r2SCAN run on cubic La2BeNiO6 [Fm-3m] finished: net magnetization = 0.00 μB per atom
r2SCAN run on γ-MnS [P63mc] finished: largest local moment = 4.14 Bohr magnetons, magnetization = 0.00 T, energy of the lowest non-ferromagnetic order relative to the ferromagnetic state = -174 meV per magnetic atom [experimental value: ordered moment = 5 μB (wurtzite, for Mn)]
PBEsol, on the structure from r²SCAN, of the electrons alone run on orthorhombic CuZnBS3 [C2221] finished: PBEsol refractive index = 2.770, PBEsol birefringence = 0.090
r2SCAN run on tetragonal Li2CoH4 [I4/mmm] finished: volumetric mass density = 2.57 g/cc, energy relative to the most stable decomposition products = -70 meV atom⁻¹, cohesive energy = 2.80 eV atom⁻¹, density of states at the Fermi level = 0.10 per eV per atom
r2SCAN run on Mo4SiP3 [P-6m2] finished: volumetric mass density = 7.22 g/cc, energy relative to the most stable decomposition products = 31 meV atom⁻¹, cohesive energy = 5.28 eV atom⁻¹, density of states at the Fermi level = 0.46 per eV per atom
r2SCAN run on trigonal SmAl2Ge2 [P-3m1] finished: formation energy per atom = -0.52 eV atom⁻¹
r2SCAN run on monoclinic LiV2H4 [C2/m] finished: largest local moment = 1.39 Bohr magnetons, magnetization = 0.00 T, abs((N_↑ − N_↓)/(N_↑ + N_↓)) at EF = 0.0 %, energy of the lowest non-ferromagnetic order relative to the ferromagnetic state = -226 meV per magnetic atom
r²SCAN+rVV10 run on Cs3BiBr6 [I4/m] finished: net magnetization = 0.00 μB per atom
PBEsol+DMFT at 600 K with a fixed double counting run on SrLuCuFeO5 [P4mm], double counting: fixed, kelvin: 600 finished: relative DMFT spectral weight of the magnetic ions at the poorer gap edge (taken as 0 for no gap or a gap set by a wide band) = 0.0 %
r²SCAN+U+rVV10 run on cubic Rb2FeCl6 [Fm-3m] finished: formation energy per atom = -1.50 eV atom⁻¹
r2SCAN run on tetragonal Ca5Mg4In [P4/m] finished: volumetric mass density = 2.24 g/cc, energy relative to the most stable decomposition products = 41 meV atom⁻¹, cohesive energy = 2.16 eV atom⁻¹, density of states at the Fermi level = 0.72 per eV per atom
r2SCAN run on orthorhombic MgFeAs [Pnma] finished: net magnetization = 0.00 μB per atom
r²SCAN+rVV10 run on Cu2GaTe3 [Imm2] finished: formation energy per atom = -0.24 eV atom⁻¹
r²SCAN+rVV10 run on monoclinic ZnCr2O2Cl4 [P21/c] finished: shear modulus = 16 GPa, Young's modulus (Y) = 42 GPa
HSE06 run on trigonal AlSn2PO6 [P-31c] finished: calculated minimum direct band gap = 3.80 eV
r2SCAN run on triclinic SrBiVO5 [P-1] finished: volumetric mass density = 5.60 g/cc, energy relative to the most stable decomposition products = -23 meV atom⁻¹, cohesive energy = 5.39 eV atom⁻¹